Simulation summary

compound; system; functional; remark; quadrupole coupling C_Q of ⁷¹Ga [MHz]; field-gradient asymmetry η
amorphous InGaZnO4 quenched at 3 K/ps; "Ga atom (neighbours O at 1.81, 1.82 and 1.86 Å; H at 1.61 Å; nearest metal Zn at 2.98 Å; 1.61 Å from the defect) at an O vacancy holding one H (charge +1; as H on metal; the missing O was bonded to 2 Ga and 1 Zn; nearest metals Ga at 1.7 Å, Zn at 1.8 Å, Ga at 2.1 Å, Zn at 3.6 Å and In at 3.6 Å)"; r²SCAN; "such values missed their lab check; a learned potential made the glass; includes a lasting rearrangement of the glass"; -10.0; 0.75